{"compound": "CdAsP", "space_group": "C2", "method": "PET-OMat-S (machine-learned potential)", "bulk modulus B0 [GPa]": 37}
{"compound": "orthorhombic intermetallic Ta2Cu", "space_group": "Fmmm", "system": "at the lattice parameters of Ta2Au", "method": "vdW-DF-cx", "electronic density of states near the Fermi level (within about 0.2 eV) [states/eV per atom]": 0.729, "⟨vF⟩ [10⁵ m/s]": 4.741}
{"compound": "monoclinic C5H5NO3S", "space_group": "P2_1/c", "system": "pressure: 6 GPa", "method": "PET-OMat-S+D3(BJ) (machine-learned potential)", "remark": "without LO-TO splitting", "highest-frequency Γ mode without LO–TO splitting [1/cm]": 3270}
{"compound": "Mg2Al3GaO8", "space_group": "R-3m", "method": "HSE06+BSE", "refractive index at λ = 589 nm from the Bethe–Salpeter equation": 1.782}
{"compound": "orthorhombic In6PSb5", "space_group": "Pmmm", "method": "DFT-LDA", "electronic density of states near the Fermi level (within about 0.4 eV) [states/eV per atom]": 0.547}
{"compound": "AuRhO2", "space_group": "P63/mmc", "method": "WC", "hole eff. mass (directional harmonic avg.) [m₀]": 3.539}
{"compound": "cubic Pb2ScNbO6", "space_group": "Fm-3m", "method": "HSE06 hybrid DFT", "volume per atom [Å³/atom]": 13.4}
{"compound": "CuZr", "space_group": "Pm-3m", "system": "+4.5% uniaxial strain along [111], other dimensions held", "method": "MEAM (force field)", "remark": "without LO-TO splitting", "highest-frequency Γ mode without LO–TO splitting [1/cm]": 180}
{"compound": "tetragonal KNa2AsO4", "space_group": "I-42m", "method": "MACE-MPA-0 (machine-learned potential)", "bulk modulus B0 [GPa]": 40}
{"compound": "trigonal ScGeIO6", "space_group": "P312", "system": "at the lattice parameters of ScPbIO6", "method": "r2SCAN meta-GGA", "remark": "doubtful: two programs disagree under PBEsol", "nearest-neighbor distance averaged over all atoms [angstrom]": 1.997}
{"compound": "triclinic silver gold gallium telluride AgAuGa2Te8", "space_group": "P-1", "method": "PET-MAD-S 1.6 (machine-learned potential)", "volume per atom [Å³/atom]": 27.6}
{"compound": "monoclinic titanium tungsten nickel silicide TiWNi2Si2", "space_group": "P2_1/m", "system": "pressure: 7.5 GPa", "method": "LAK", "electronic density of states near the Fermi level (within about 0.4 eV) [states/eV per atom]": 0.567}
{"compound": "NpP2", "space_group": "P4/nmm", "method": "PET-OMat-S (machine-learned potential)", "remark": "without LO-TO splitting", "highest-frequency Γ mode without LO–TO splitting [1/cm]": 299}
{"compound": "monoclinic Al2B4As3PSb2", "space_group": "Cm", "system": "+3% axial strain along [010] at fixed cross-section", "method": "r2SCANh+SOC", "computed electronic band gap [eV]": 0.94}
{"compound": "rhombohedral mercury zinc telluride Hg4Zn3Te7", "space_group": "R3m", "system": "R3m ordering, 14% unlike pairs", "method": "HSE06 hybrid DFT", "computed electronic band gap [eV]": 0.42}
{"compound": "hexagonal iron nickel silicide FeNi3Si2", "space_group": "P-6m2", "method": "DFT (PBEsol)", "volume per atom [Å³/atom]": 10.7}